Compound, Symmetry, Case, Theory, Mean distance to the nearest neighbour [Å], Shortest distance from Pt to its first shell of neighbours [Å], Longest distance from Pt to its first shell of neighbours [Å]
monoclinic Cu₄AgPt, #6, "+1% biaxial strain in the (001) plane, other dimensions held", DFT (PBEsol), 2.559, 2.604, 2.856